(201)-oriented Y2Hf2N3 surface [C2/m] | DFT (r2SCAN) | surface energy 1.73 J/m2
SrMg2Bi2 [P-3m1] | DFT (r2SCAN) | volume 32.1 Å^3/atom
(118)-oriented MnNi2 surface [I41/amd] | DFT (r2SCAN) | work function Φ 4.45 eV
(101)-oriented Ca3PtZn2 surface [Pnma] | DFT (r2SCAN) | work function Φ 2.67 eV
Ta4BS5 [C2/m] | r²SCAN+rVV10 | volume 17.3 Å^3/atom
Cd31WSe32 [Pm-3m] | DFT (r2SCAN) | volume 22.9 Å^3/atom
TiW3 [Fm-3m], point defect S_{i} | DFT (r2SCAN) | binding energy (BE) of one additional S atom -1.94 eV | volume change on inserting one S atom 18.1 Å^3 | S-induced change in net cell magnetic moment (one atom added) 0.00 μB
Pr2CrN3 [Immm] | r²SCAN+rVV10 | modulus of elasticity in shear 106 GPa | Young's modulus 260 GPa
(001)-oriented YAgTe2 surface [P-421m] | r²SCAN+rVV10 | surface energy 0.51 J/m2
CoNiSb6 [C2/m], (100) surface, no spin | r²SCAN+rVV10 | work function Φ 4.71 eV
(40-1)-oriented Th2CI3 surface [C2/m] | r²SCAN+D4 | surface energy 0.14 J/m2
(001)-oriented Ti6VGa5 surface [P2/m] | DFT (r2SCAN) (remark: on (001), next to Ga and Ti) | E_FS(H2O dissociation, adjacent fragments, r²SCAN) -1.80 eV
(001)-oriented Zr4GaP surface [P4/mcc] | r²SCAN+rVV10 | work function Φ 4.30 eV
ZnBe2Se3 [Cc] | the study of doping limits (r²SCAN, against HSE06's band edges) | n-type doping limit below the conduction band minimum 0.76 eV | p-type pinning level E_pin − E_VBM -0.58 eV | larger of the n-type and p-type doping limits 0.76 eV
Hf2Si [I4/mcm] | RPBE (remark: −2.61 eV and −2.16 eV on other faces) | E_ads(Cl) from RPBE -2.27 eV
Sc15RhMo8O48 [Fmm2] | DFT (r2SCAN) | density 4.59 g/cm3 | formation energy ΔE_cp relative to the most competing phases 50 meV per atom | E_coh per atom 6.39 eV per atom